When CuAl5S8 (F-43m) is calculated with r2SCAN meta-GGA, the electron effective mass m* is 0.54 m_0. We ran r2SCAN+rVV10 on tetragonal Rb2InBr5 (I4mm, tetragonal) and found that its electron effective mass m* is 0.50 m_0. When monoclinic KCuCl4 (P21/c, monoclinic) is calculated with r2SCAN+rVV10, the electron effective mass m* is 7.00 m_0. We ran r2SCAN+rVV10 on tetragonal CeGdO2I2 (P4mm, tetragonal) and found that its electron effective mass m* is 3.30 m_0. We ran r2SCAN+U on monoclinic RbUCl4 (C2/c, monoclinic) and found that its electron effective mass m* is 0.37 m_0. We ran r2SCAN meta-GGA on cubic ScAuGe (F-43m, cubic) and found that its electron effective mass m* is 0.64 m_0. When trigonal YAgP2Se6 (P-31c, trigonal) is calculated with r2SCAN+rVV10, the electron effective mass m* is 1.30 m_0. When rhombohedral La2(SeO4)3 (R-3c, rhombohedral) is calculated with r2SCAN meta-GGA, the electron effective mass m* is 2.00 m_0. When Cs4PuCl7 (C2/m) is calculated with r2SCAN+rVV10, the electron effective mass m* is 11.00 m_0. We ran r2SCAN meta-GGA on LiTl3Mo2O8 (P63mc) and found that its electron effective mass m* is 5.00 m_0. We ran r2SCAN+rVV10 on triclinic C6H12Li2O12S2 (P-1, triclinic) and found that its electron effective mass m* is 12.00 m_0. We ran r2SCAN meta-GGA on monoclinic Rb5SiO4(OH) (C2/m, monoclinic) and found that its electron effective mass m* is 0.48 m_0. When RuC3O3Br2 (C2/m) is calculated with r2SCAN+rVV10, the electron effective mass m* is 5.10 m_0. When monoclinic CuCrV4O12 (C2, monoclinic) is calculated with r2SCAN+U, the electron effective mass m* is 7.60 m_0. When hexagonal Rb2PuSi3O9 (P63/m, hexagonal) is calculated with r2SCAN meta-GGA, the electron effective mass m* is 16.00 m_0. When monoclinic Zr2(AsO4)2(SO4) (Cc, monoclinic) is calculated with r2SCAN meta-GGA, the electron effective mass m* is 9.00 m_0.